- fluorinated wurtzite ZnO(10-10) with 11.9 F/nm², ligand transfer F* + SiI(CH3)3 → I* + SiF(CH3)3, which hands I to a top Zn atom (originally bonded to 4 F and 1 O), 1.34 nm^2 surface supercell: r²SCAN+rVV10 (remark: the surface is metastable, as it has a lower form) Bader charge of the reacting Zn atom at the transition state 1.40 e, Bader charge of the reacting F atom at the transition state -0.82 e, Bader charge of the reacting Si atom at the transition state 2.79 e, Bader charge of the reacting I atom at the transition state -0.41 e